DFT results

compound	space group	theory	result
Bi2Sn3Se6	R-3m	HSE	theoretical band-gap energy 0.5 eV
Ge₄AsTe₅	Immm	r²SCAN+rVV10	E_form 0.0 eV/atom
(101) Bi₄Ta₂O₁₁ surface	P-1	r²SCAN	surface formation energy 0.5 J/m²
La₅AgTe₄	Immm	r²SCAN	E_form -1.5 eV/atom